Computed values

* Ge, (001) face, 7.1-Å-thick slab passivated with hydrogen: optB88-vdW (remark: doubtful: it includes the strain energy of another functional's geometry) surface energy referenced to the bulk and molecular H2 0.589 J m⁻²
* hexagonal ordered Si0.5Ge0.5 (space group P63mc, hexagonal), (10-10) face, 6.8-Å-thick slab passivated with hydrogen: r²SCAN surface energy referenced to the bulk and molecular H2 0.211 J m⁻²
* diamond cubic Si (space group Fd-3m), (110) surface, 5.8 Å film, hydrogen-capped: GGA-PBEsol (remark: doubtful: it includes the strain energy of another functional's geometry) surface energy referenced to the bulk and molecular H2 0.179 J m⁻²